Computed values

- SrLaAg2Ge2 in P-3m1, neutral C interstitial, 24-atom cell: PBEsol DOS within ~0.4 eV of EF 0.460 states/eV per atom
- CoTi5 in P6_3/mmc, no. 194, neutral Ti-site vacancy (V_{Ti}) (12-fold site), 36-atom cell: LDA (remark: doubtful: the average over energy may be far from the value at the Fermi level itself, and can even change the other way) DOS within ~0.4 eV of EF 1.264 states/eV per atom